{"compound": "ordered Hg0.5Cd0.5Te", "space_group": "Pmn2_1", "system": "Te antisite on the Cd site (TeCd)", "method": "r²SCAN+rVV10 with HSE06 band edges", "(2+/+) CTL above the VBM [eV]": 0.07, "(2+/+) CTL below the CBM [eV]": 0.65, "(+/0) CTL above the VBM [eV]": 0.16, "(+/0) CTL below the CBM [eV]": 0.56}
{"compound": "K3Al2As3", "space_group": "P21/m", "system": "Mn on Al's site", "method": "DD-RSH-CAM", "(0/-) CTL above the VBM [eV]": 0.55, "(0/-) CTL below the CBM [eV]": 1.93}
{"compound": "sodium triselenide", "space_group": "Pnma", "system": "F-for-Se substitution (FSe), direct coordinates 0.25 0.25 0.84, Wyckoff symbol 4c", "method": "DD-RSH-CAM", "(+/-) CTL above the VBM [eV]": 0.62, "(+/-) CTL below the CBM [eV]": 1.17}
{"compound": "La3GaO6", "space_group": "Cmc2_1", "system": "Cl-for-O substitution (ClO), 4a position with (x, y, z) = (0, 0.45, 0.7)", "method": "HSE06", "(+/-) CTL above the VBM [eV]": 4.25, "(+/-) CTL below the CBM [eV]": 1.23}
{"compound": "4H-silicon carbide", "space_group": "P6_3mc", "system": "F–Ga defect pair (F_i–Ga_Si)", "method": "HSE06", "(0/2-) CTL above the VBM [eV]": 1.37, "(0/2-) CTL below the CBM [eV]": 1.77}
{"compound": "ordered Ba0.25Sr0.75O", "space_group": "Cmmm", "system": "vacancy on the Sr sublattice (VSr), 4f position, fractional coordinates 0.25, 0.25, 0.5", "method": "HSE06", "remark": "further charges may be stable", "(0/-) CTL above the VBM [eV]": 0.49, "(0/-) CTL below the CBM [eV]": 3.68, "(-/2-) CTL above the VBM [eV]": 0.63, "(-/2-) CTL below the CBM [eV]": 3.54}
{"compound": "barium hexafluoroarsenate", "space_group": "P1", "system": "H in an interstitial position (H_i)", "method": "HSE06", "(+/-) CTL above the VBM [eV]": 5.15, "(+/-) CTL below the CBM [eV]": 2.90}
{"compound": "indium antimonate", "space_group": "P2_1/c", "system": "vacancy on the O sublattice (VO), Wyckoff 4e, x = 0.17, y = 0.17, z = 0.37", "method": "DD-RSH-CAM", "remark": "further charges may be stable", "(2+/0) CTL above the VBM [eV]": 3.06, "(2+/0) CTL below the CBM [eV]": 0.96}
{"compound": "Ag2Ti4O9", "space_group": "C2/m", "system": "C-for-O substitution (CO), site multiplicity 4, Wyckoff letter i, coordinates 0.48, 0, 0.14", "method": "HSE06", "(4+/2+) CTL above the VBM [eV]": 1.50, "(4+/2+) CTL below the CBM [eV]": 1.67, "(-/2-) CTL above the VBM [eV]": 2.04, "(-/2-) CTL below the CBM [eV]": 1.13}
{"compound": "ordered Cd0.5Zn0.5S", "space_group": "P-4m2", "system": "H in an interstitial position (H_i)", "method": "r²SCAN with HSE06 band edges", "(+/-) CTL above the VBM [eV]": 2.04, "(+/-) CTL below the CBM [eV]": 0.50}
{"compound": "potassium lanthanum sulfide", "space_group": "R-3m", "system": "vacancy on the S sublattice (VS)", "method": "HSE06", "remark": "further charges may be stable", "(2+/+) CTL above the VBM [eV]": 2.21, "(2+/+) CTL below the CBM [eV]": 1.27, "(+/0) CTL above the VBM [eV]": 3.26, "(+/0) CTL below the CBM [eV]": 0.22}
{"compound": "CaTiTeO6", "space_group": "P312", "system": "Al-for-Ti substitution (AlTi)", "method": "r²SCAN with HSE06 band edges", "(0/-) CTL above the VBM [eV]": 1.54, "(0/-) CTL below the CBM [eV]": 2.75}